According to r2SCAN+U, cubic perovskite BaVO3 has a shortest V–O bond length of 1.97 angstrom and a shortest Ba–O bond length of 2.79 angstrom.

According to r2SCAN, cubic MnInCr4Se8 (F-43m, no. 216) has a shortest Mn–Se bond length of 2.53 angstrom, a shortest Cr–Se bond length of 2.57 angstrom and a shortest In–Se bond length of 2.61 angstrom.

According to r2SCAN, BaAl4O7 (C2/c) has a shortest Al–O bond length of 1.72 angstrom and a shortest Ba–O bond length of 2.73 angstrom.

At the r2SCAN+rVV10 level, Ge5As2Te8 (P-3m1) shows a shortest As–Te bond length of 2.84 angstrom and a shortest Ge–Te bond length of 2.93 angstrom.

At the r2SCAN level, tetragonal NdBi2O4I (P4/mmm, no. 123) shows a shortest Bi–O bond length of 2.25 angstrom, a shortest Nd–O bond length of 2.47 angstrom and a shortest Bi–I bond length of 3.67 angstrom.

At the r2SCAN+U level, Ti2V4O9 (P-3c1) shows a shortest Ti–O bond length of 1.90 angstrom and a shortest V–O bond length of 2.02 angstrom.

At the r2SCAN level, tetragonal Ba3Sc2O7 (I4/mmm, no. 139) shows a shortest Sc–O bond length of 2.09 angstrom and a shortest Ba–O bond length of 2.65 angstrom.

At the r2SCAN level, monoclinic BaY2F8 (C2/m, no. 12) shows a shortest Y–F bond length of 2.24 angstrom and a shortest Ba–F bond length of 2.72 angstrom.

According to r2SCAN, RbIn5S8 (C2/m) has a shortest In–S bond length of 2.46 angstrom and a shortest Rb–S bond length of 3.40 angstrom.

According to r2SCAN, orthorhombic Zr2S (Pnnm, no. 58) has a shortest Zr–S bond length of 2.63 angstrom.

At the r2SCAN level, MnP-type FeAs (Pnma, no. 62) shows a shortest Fe–As bond length of 2.36 angstrom.

At the r2SCAN level, monoclinic Li2SnO3 (C2/c) shows a shortest Sn–O bond length of 2.07 angstrom and a shortest Li–O bond length of 2.11 angstrom.